{"formula": "wurtzite GaN with P on 2.08% of the anion sites", "case": "stress-free, Ga48PN47 cell, single domain", "xc": "r²SCAN+rVV10", "clamped-ion piezoelectric constant e33 [C/m²]": -0.87, "ionic contribution to the piezoelectric coefficient e33 [C/m²]": 1.62, "elastic constant C33 without internal-strain relaxation [GPa]": 457}
{"formula": "polar Pca2₁ phase of Hf0.5Zr0.5O2 with 3.12 cat.% Ca and 6.25 cat.% Ta", "case": "stress-free, one quasi-random Zr15Hf14Ta2CaO64 cell, single domain, axis 1 the long one and 3 along the polarization as counted from fluorite", "xc": "r²SCAN+rVV10", "clamped-ion piezoelectric constant e33 [C/m²]": 0.64, "ionic contribution to the piezoelectric coefficient e33 [C/m²]": -2.11, "elastic constant C33 without internal-strain relaxation [GPa]": 437}